{"compound": "gas-phase reaction NiCl2(PMe3)2 → NiCl2(PMe3) + PMe3", "method": "a collision-limit estimate on PBE0-D3(BJ)", "remark": "not checked against measurements; a ground state's spin is unsure", "log10 of an upper bound on the high-pressure rate constant in s⁻¹ (200 °C)": 6.4, "log10 of an upper bound on the high-pressure rate constant in s⁻¹ (300 °C)": 8.8, "log10 of an upper bound on the high-pressure rate constant in s⁻¹ (400 °C)": 10.5}
{"compound": "bare Mo(110)", "system": "MoCl5 adsorbed on a full inhibitor layer of pinacolborane (bound by HBpin → BC6H12O2* + ½ H2; 2.6 per nm²), 1.54 nm² cell", "method": "transition-state theory on rev-vdW-DF2//r2SCAN+rVV10", "remark": "not checked against measurements; each molecule is taken to wait as the bound ion; the adsorbed precursor is ionized, so this holds only at about one per cell; with estimated vibrations", "Arrhenius activation energy of molecular desorption (400 °C) [eV]": 1.65, "log10 of the rate constant of molecular desorption in s⁻¹ (250 °C)": 0.9, "log10 of the rate constant of molecular desorption in s⁻¹ (400 °C)": 4.5, "log10 of the rate constant of molecular desorption in s⁻¹ (550 °C)": 6.7}